According to DFT-PBEsol, a (1 1 0)-oriented surface of B2 ruthenium aluminide (d_slab = 8.4 Å) has a surface energy per unit area of 2.53 J/m2.

According to RPBE, a (1 1 0)-oriented surface of VPtSi (space group F-43m, #216) (d_slab = 4.1 Å) (remark: doubtful: it includes the strain energy of another functional's geometry) has a surface energy per unit area of 1.67 J/m2.

According to PET-MAD-S 1.6 (machine-learned potential), a (10-10)-oriented surface of MgZn2-type ZrRe2 (d_slab = 13.7 Å) has a surface energy per unit area of 2.90 J/m2.

According to MACE-MPA-0 (machine-learned potential), a (1 0 0)-oriented surface of NaAlGe (space group P4/nmm, #129) (d_slab = 8.4 Å) has a surface energy per unit area of 0.62 J/m2.